Calculated properties

We ran DFT (PBEsol) on CaCN2 (space group R-3m, #166) and found that its min. optical phonon freq. at Γ (imag. as negative) is 249.2 1/cm, its isotropic average of the lattice thermal conductivity tensor at room temperature is 15.06 W/m·K, its basal-plane (⊥ c) lattice thermal conductivity at room temperature is 15.18 W/m·K, its c-axis component of the lattice thermal conductivity tensor at room temperature is 14.82 W/m·K and its mean phonon thermal conductivity κ_ph at room temperature, excluding phonon-isotope scattering is 15.26 W/m·K.